- germanium, Bi–vacancy pair, at the measured lattice, charge 0, spin 1/2, about Cs symmetry, nucleus: Ge with 4 Ge at 2.44 to 2.46 Å, 4.18 Å from the atom with the most spin, mean of 2 alike: r²SCAN on HSE06 geometries (remark: probably depends on the cell's size; sensitive to the k-mesh; rough, as it's sensitive to the k-mesh; the isotropic part lacks core polarization) a<sub>iso</sub>(⁷³Ge) -4.07 MHz, anisotropic ⁷³Ge hyperfine coupling constant b (A∥ = a + 2b) -1.18 MHz